Si(CH₃)₂ adsorbed on the Co(0001) surface | rev-vdW-DF2 | net Bader charge of the adsorbate 0.30 e | ΔΦ upon adsorption (1 adsorbate per 0.85 nm²) -0.61 eV | ω_max of the adsorbate (harmonic) 2992 cm-1
reaction Co(CO)* → Co* + CO* on Si-terminated CoSi2(111) precovered with 2.7 Co per nm², cell cross-section 1.12 nm^2 | rev-vdW-DF2 (remark: this method puts whole depositions too far uphill; the program warned about an electronic state) | reaction energy with each species adsorbed separately -0.10 eV
amorphous MoO₃ with an OH density of 4.1 nm⁻², as a model of native Mo oxide, reaction MoCl5 → MoCl4* + Cl* at a full inhibitor layer of aniline (bound by aniline + OH* → C6H6N* + H2O; 2.7 per nm²), less one molecule per cell,, A = 1.46 nm², P = 10 Pa | transition-state theory on r²SCAN+rVV10 (remark: not checked against measurements; a structure isn't fully relaxed; from a constrained structure, not a true saddle; one patch of a glass that a learned potential made; the product can fall back, so it assumes a further step that takes 1 s; with estimated vibrations) | common logarithm of the net per-site reaction rate in s⁻¹ at 250 °C, competition from other reactions ignored -1.3 | common logarithm of the net per-site reaction rate in s⁻¹ at 400 °C, competition from other reactions ignored -1.6 | common logarithm of the net per-site reaction rate in s⁻¹ at 550 °C, competition from other reactions ignored -3.6
amorphous HfO₂ with 6.7 OH/nm², reaction [C4H9S]* + HfI4 → I* + [C4H9S]HfI3 at a full inhibitor layer of butanethiol (bound by BuSH + OH* → C4H9S* + H2O; 3.3 per nm²), simulation cell cross-section 1.19 nm² | optB88-vdW//r²SCAN+rVV10 (remark: not checked against measurements; in the adsorbed product the ligand only bridges to the surface; one patch of a glass that a learned potential made) | reaction energy from the separated reactants to the adsorbed products -0.98 eV
the reaction SiHCH2CHCH2* → SiCH2CHCH2* + H* on Si-terminated MnP-type RhSi(011) (axes b < a < c) | harmonic transition-state theory on RPBE//rev-vdW-DF2 (remark: the saddle has no imaginary mode on a rigid slab) | log10 of the rate constant of the forward reaction in s⁻¹ at 200 °C 11.4 | log10 of the rate constant of the forward reaction in s⁻¹ at 300 °C 11.8 | log10 of the rate constant of the forward reaction in s⁻¹ at 400 °C 12.1 | log10 of the backward rate constant in site⁻¹ s⁻¹ at 300 °C and unit coverages 8.9
cubic indium arsenide (InAs) (F4̄3m), O on As's site at the intrinsic stacking fault on (111), charge state +1 | PBEsol on rescaled r²SCAN geometries (VASP) (remark: not checked against measurements; uncertain by about 0.005 eV from the potential step across the fault) | dopant segregation energy at the site closest to the fault plane, taken from the side of the polar fault with the lower dopant energy, negative values meaning segregation is favored -0.005 eV | dopant segregation energy at the most favorable site near the fault, taken from the side of the polar fault with the lower dopant energy, negative values meaning segregation is favored -0.018 eV
surface reaction Al(CH₃CH(CH₂)CH₃)(CH₂CHCH₂)(ads) → Al(CH₂CHCH₂)(ads) + CH₃CH(CH₂)CH₃(ads) on IrAl(110), Al/Ir-terminated | harmonic transition-state theory on optB88-vdW//rev-vdW-DF2 (remark: the same calculation in rev-vdW-DF2 missed its lab check on barriers) | log10 of the rate constant of the forward reaction in s⁻¹ at 200 °C 2.7 | log10 of the rate constant of the forward reaction in s⁻¹ at 300 °C 4.4 | log10 of the rate constant of the forward reaction in s⁻¹ at 400 °C 5.6 | log10 of the backward rate constant in site⁻¹ s⁻¹ at 300 °C and unit coverages 8.3
bare Mo(110), reaction SiMe2(NMe2)2 → C6H17N2Si* + H* (by C-H scission; SiMe2(NMe2)2 = bis(dimethylamino)dimethylsilane), 1.12 nm² cell | r²SCAN+rVV10 | Bader charge of the reacting Mo atom at the transition state 0.18 e | Bader charge of the reacting C atom at the transition state -1.02 e | Bader charge of the reacting H atom at the transition state -0.17 e
van der Waals stack of 3 H-phase MoTe₂ sheets in the order AbA, CaC, AbA, sites labeled bottom to top, uppercase for anions, carriers induced equally by top and bottom gates, Fermi-Dirac occupations at 300 K, frozen geometry | rev-vdW-DF2 with spin-orbit coupling (remark: not checked against measurements) | proportion of carriers residing in layer 1 from the bottom for a total sheet hole density of 3×10¹³ cm⁻² 0.44 | proportion of carriers residing in layer 2 from the bottom for a total sheet hole density of 3×10¹³ cm⁻² 0.13 | proportion of carriers residing in layer 3 from the bottom for a total sheet hole density of 3×10¹³ cm⁻² 0.44 | proportion of carriers residing in layer 1 from the bottom for a total sheet hole density of 1×10¹³ cm⁻² 0.44 | proportion of carriers residing in layer 2 from the bottom for a total sheet hole density of 1×10¹³ cm⁻² 0.12 | proportion of carriers residing in layer 3 from the bottom for a total sheet hole density of 1×10¹³ cm⁻² 0.44
β-Si₃N₄(0001) surface with OH and NH densities of 6.0 and 6.0 nm⁻², respectively, reaction O-H* + Ru(EtCp)2 → O-Ru(EtCp)* + EtCpH (Ru(EtCp)2 = bis(ethylcyclopentadienyl)ruthenium) at a full inhibitor layer of bis(dimethylamino)dimethylsilane (bound by SiMe2(NMe2)2 + H* → SiC4H12N* + C2H7N; 2.0 per nm²), less one molecule per cell,, A = 1.50 nm², P = 10 Pa | transition-state theory on HSE06-D3(BJ)//r²SCAN+rVV10 (remark: not checked against measurements; from a constrained structure, not a true saddle; the slab has a lower form; with estimated vibrations) | common logarithm of the net per-site reaction rate in s⁻¹ at 150 °C, competition from other reactions ignored -16.2 | common logarithm of the net per-site reaction rate in s⁻¹ at 250 °C, competition from other reactions ignored -12.1 | common logarithm of the net per-site reaction rate in s⁻¹ at 350 °C, competition from other reactions ignored -9.3
(011̄2) surface of α-AlF₃ at its pentacoordinate site, ligand transfer F* + GeCl4 → Cl* + GeFCl3, which hands Cl to a top Al atom (originally bonded to 5 F), 1.92 nm^2 surface supercell | r²SCAN+rVV10 (remark: this method missed its lab check on barriers; a lower path may exist) | activation barrier relative to the adsorbed state 0.47 eV | energy of the transition state relative to the isolated reactants -0.26 eV | barrier for the reverse step, starting from the adsorbed products 0.11 eV
gas-phase reaction WF6 + Si(NH2)4 → W(NH2)F5 + SiF(NH2)3, second reactant: a molecular model of an amino group; surface modeled: silicon nitride | ωB97X-D3(BJ) | transition-state entropy at 298 K and 1 bar (relative to the separated reactants, singlet path) -177.1 J/(mol K) | zero-point contribution to the transition-state enthalpy (relative to the separated reactants, singlet path) 12.3 kJ/mol